Computed values

When orthorhombic Li2MgH4 (Pbam) is calculated with HSE06, the calculated band gap is 4.6 eV.